| crystal | space group | case | method | remark | result |
|---|---|---|---|---|---|
| CsRbOsO4 | #82 | I-4 ordering, 100% unlike pairs | HSE06 hybrid DFT | - | cell volume per atom 28 Å^3/atom |
| FePSe | #14 | uniaxially strained by +0.75% along [001] | DFT (PBEsol) | doubtful: the gap is so narrow that the bands may be inverted | reciprocal of the direction-averaged inverse hole effective mass 0.930 m0 |